Calculated properties

formula  space group  system  method  remark  result
InP (F-43m) with 6.25% of the In atoms replaced by Be (1.2×10²¹ cm⁻³)  -  ordered doping with neutral centers, lattice parameters constrained to undoped r2SCAN+rVV10 values, excluding spin-orbit coupling  HSE06 on r2SCAN geometries  this method missed its lab check  increase in the optical absorption threshold energy 0.517 eV; optical effective mass of the valence-band holes 0.536 mₑ; unscreened Drude plasma energy 1.78 eV
wurtzite GaN  P6$_{3}$mc, No. 186  $\mathrm{Mn_{Ga}}$ center, charge 0, spin 2, about C3v symmetry, nucleus: Mn with 4 N at 1.91 to 2.01 Å, part of the defect and with the most spin  HSE06 hybrid DFT  -  Voronoi spin population of the atom 3.811 electrons; PAW-sphere s spin population of the atom 0.024 electrons; p contribution to the site's PAW-sphere spin magnetisation 0.051 electrons; N$_{d}$↑ − N$_{d}$↓ in the atom's PAW sphere 3.646 electrons
reaction Rh(MeCp)(chd)* → Rh(cyclo[CH2CHCHCHCHCH])(MeCp)* + H* on Rh(211)  -  chd: 1,3-cyclohexadiene  harmonic transition-state theory on r2SCAN+rVV10//rev-vdW-DF2  the same calculation in rev-vdW-DF2 missed its lab check on barriers; a bond is so stretched that an adsorbate may be little more than its pieces; DFT didn't follow the whole path; the slab's lower magnetic state isn't used  log10 of the reverse rate constant in s⁻¹ at 300 °C, per site at unit coverages -8.6
pristine Cu(111)  -  reaction SiH3(NiPr2) → SiH2(NiPr2)* + H* (SiH3(NiPr2) = (diisopropylamino)silane), cell footprint 0.88 nm², gas pressure set to 10 Pa  transition-state theory on optB88-vdW//r2SCAN+rVV10  r2SCAN+rVV10 missed its lab check on sticking probabilities; assumes that the H is carried off; no saddle was found  log10(r$_{net}$ / s⁻¹) per site at 150 °C, competing reactions neglected 4.3; log10(r$_{net}$ / s⁻¹) per site at 250 °C, competing reactions neglected 4.3; log10(r$_{net}$ / s⁻¹) per site at 350 °C, competing reactions neglected 4.3; log10(r$_{net}$ / s⁻¹) per site at 450 °C, competing reactions neglected 4.2